Calculated properties

Mo₂PtTi₃ (space group P4/mmm) | DFT (r2SCAN) | theoretical E_gap 0.00 eV